Lu₂Ta₃ReRu₉Sn₅ (I4̄m2, #119)
functional: DFT (r2SCAN)
bulk modulus: 216 GPa